First-principles data

crystal  space group  case  functional  surface energy γ [J/m2]
ordered Ga0.6Al0.4As0.6Sb0.4  R3m  (11-20)-oriented surface, film 8.3 angstroms in thickness  GGA-PBEsol  0.60